Simulation summary

Compound & Space group & Method & Volume [Å³/atom] \\
\hline
Al$_2$In$_2$N$_3$P & Pmm2, orthorhombic & DFT-PBEsol & 14.8 \\